Computed values

GGA-PBEsol predicts that Fe5Co4Pd (P4/mmm) has a lattice constant a of 2.753 Å, a lattice parameter c of 15.08 Å, a density of 9.030 g/cm3, an average distance from each atom to its closest neighbor of 2.439 Å, a shortest Pd–X distance (X in the first shell) of 2.646 Å and a longest Pd bond length in the first coordination shell of 2.753 Å. RPBE gives SnGeSiN4 (I212121) an electron effective mass m* of 0.24 mₑ.